Calculated properties

Crystal & Symmetry & Theory & Remark & Highest zone-center phonon frequency [cm⁻¹] \\
\hline
OsAl2 & I4/mmm & GGA-PBEsol & without LO-TO splitting & 465 \\